At the r²SCAN+rVV10 level, Ba₃SnO [P6₃/mmc] shows a density of 5.63 g/cm³, an energy above competing phases of 29 meV/atom and a cohesive energy of 4.24 eV/atom. At the r²SCAN+rVV10 level, YMg3P3 [P-31m] shows a density of 2.75 g/cm³ and a cohesive energy of 3.94 eV/atom. According to r²SCAN+rVV10, magnesium sulfide [P6₃/mmc] has a density of 2.23 g/cm³ and a cohesive energy of 4.08 eV/atom. Measurements on MgS (Fm-3m) find a cohesive energy of 185 kcal/mol (298 K). Measurements on MgS (cubic, Fm-3m) find a density of 2.68 g/cm³ (298 K). At the r²SCAN level, Lu4O5 [P-1] shows a density of 9.29 g/cm³, an energy above competing phases of 62 meV/atom and a cohesive energy of 7.01 eV/atom. At the r²SCAN level, Cu₂Zr₂O₅ [P1̄] shows a density of 4.86 g/cm³, an energy above competing phases of 167 meV/atom and a cohesive energy of 6.21 eV/atom. At the r²SCAN level, Y2RuO6 [P212121] shows a density of 5.40 g/cm³, an energy above competing phases of 39 meV/atom and a cohesive energy of 6.10 eV/atom. At the r²SCAN+U level, NiPdF₄ [P2₁] shows a density of 5.51 g/cm³ and an energy above competing phases of 40 meV/atom. According to r²SCAN, Li₃MnGe₄As₂ [Pmmn] has a density of 4.28 g/cm³, an energy above competing phases of 144 meV/atom, a cohesive energy of 3.22 eV/atom and a states at Fermi level of 0.13 per eV per atom.